Simulation summary

r²SCAN run on zinc-blende InP in F-43m, F on P's site, neutral, F relaxed off the site, like an interstitial beside a vacancy finished: displacement of F from the lattice site = 1.16 Å
r²SCAN + Landauer transport run on bcc-Mo(110)/Ti₂ON/bcc-Mo(110) with a roughly 10 Å melt-quenched Ti₂ON layer, 3 small samples computed, value for the lowest in energy, bottom layer written first and top layer last, close-packed atomic rows parallel (remark: this method missed its lab check on sharp joins of pure metals; a learned potential made the glass) finished: specific resistance = 4.19 fΩ m², mean electron reflection probability = 82.9 %, Landauer conductance per area = 0.1977 ×10¹⁵ S/m²
ωB97M-V//ωB97X-D3(BJ) run on gas-phase reaction MoCl₄ + HI → MoCl₃I + HCl (remark: this method missed its lab check on activation energies) finished: activation enthalpy at 298 K (from separated reactants, triplet path) = 56.2 kJ/mol
r²SCAN+rVV10 run on bare monoclinic HfO2(-111), surface O atom (bonded to 2 Hf, and to Hf of the adsorbate; 0.1 Å above the adsorbate-free surface's top heavy atom) beside intact adsorbed Hf(NEtMe)4, coverage 0.76 per nm² finished: shortest bond length O-Hf = 2.06 Å, longest bond length O-Hf = 2.16 Å, bond length O-Hf (to the adsorbate) = 2.15 Å
HSE06 on r²SCAN geometries run on amorphous mixed oxide of indium, gallium and zinc in the atomic proportions 1:2:1, O atom (neighbours Ga at 1.88 Å (which has 4 O), Zn at 1.91 Å (3 O), Zn at 1.99 Å (5 O); 3.06 Å from the defect) at an O vacancy (charge +1; the missing O was bonded to 1 In, 1 Ga and 1 Zn; nearest metals In at 1.9 Å, Zn at 2.0 Å, Ga at 2.6 Å, Ga at 3.7 Å and Ga at 3.9 Å) (remark: a learned potential made the glass; this form is never the stable one in HSE06) finished: net s spin on the atom (in its PAW sphere) = 0.008 electrons, net p spin on the atom (in its PAW sphere) = 0.100 electrons
HSE06-D3(BJ)//r²SCAN+rVV10 run on pristine α-Al₂O₃(0001), ligand transfer O* + MoF6 → O-MoF5* + F*, which hands F to a top Al atom (originally bonded to 3 O), periodic surface cell, 1.37 nm² in area (remark: not checked against measurements; other bonds change too) finished: reverse barrier = 2.10 eV
r²SCAN+rVV10 run on free-standing rutile (P42/mnm) GeO₂(001) slab with 13 cation layers, no adsorbates (remark: not checked against measurements) finished: effective coordination number in cation layer 1 (counted from the surface, mean of both faces) = 4.0, effective coordination number in cation layer 2 (counted from the surface, mean of both faces) = 5.8, effective coordination number in cation layer 3 (counted from the surface, mean of both faces) = 5.9, effective coordination number in cation layer 4 (counted from the surface, mean of both faces) = 6.0, effective coordination number in cation layer 5 (counted from the surface, mean of both faces) = 6.0, effective coordination number in cation layer 6 (counted from the surface, mean of both faces) = 6.0
CCSD(T)//ωB97X-D3(BJ) run on loss of H⁻ from GeHBr₂ on gas-phase electron attachment to leave neutral GeBr₂ (remark: not checked against measurements) finished: thermochemical threshold energy at 0 K = 0.64 eV
r²SCAN+rVV10//rev-vdW-DF2 run on the reaction CO2* → CO* + O* on Ru(10-15) precovered with 8.9 O per nm², 1.35 nm² cell (remark: the same calculation in rev-vdW-DF2 missed its lab check on clean surfaces' barriers; the barrier may be too high, as the path starts above the reactants' lowest state; the layer rearranges into a higher form than its reference, and a lower one may exist; the search may have missed a lower arrangement of the layer) finished: activation barrier from the adsorbed reactant = 1.07 eV, energy of the transition state relative to the gas-phase reactant = 0.57 eV
HSE06 ΔSCF on r²SCAN+rVV10 geometries run on dimerized Si(100) (2×1) with a monolayer of H, one on each dimer atom, C atom (in C7H7O; bonded to 2 H, O and C) of reacted benzaldehyde (turned into C7H7O (with H from the slab, on Si)), adsorbate coverage of 0.85 per nm² (remark: not checked against measurements; other products may be lower) finished: core-level C 1s binding-energy shift (relative to C bonded to H, O and C in gaseous benzaldehyde) = -2.22 eV
r²SCAN+rVV10 run on a regular Si-N bond near the interface of Si3N4 on the polar faces of GaN, 1.1 Å into the amorphous Si3N4 from interface 2, the N face, (000-1), of GaN against Si3N4, total charge 0, reaction: Si-N + H2O → Si-OH + H-N (remark: one path at one site in one model; the bonds that change differ from those named; an end point may not be fully relaxed; may include a change elsewhere in the stack; more than one step, with one saddle converged; not checked against measurements) finished: energy of the transition state relative to the neutral site alone and H2O in the gas = 1.21 eV
PBEsol ΔSCF on r²SCAN+rVV10 geometries run on amorphous InGaZnO₄ with 6.9 OH groups/nm², W atom (bonded to 6 F, and to O of the surface) of intact adsorbed WF6, adsorbate coverage of 0.86 per nm² (remark: its lab check passed, but had no case like this; one small patch, and a learned potential made the glass; the surface is metastable, as it has a lower form; its calibration, in a metal, may not carry over; a bond of the surface opens; less sure, as electrons probably drifted into a level that the hole pulls down; functionals disagree widely; less sure for a transition metal in a compound) finished: core-level W 4f7/2 binding energy (from the vacuum level of the adsorbate-free surface, calibrated to one measured line) = 41.04 eV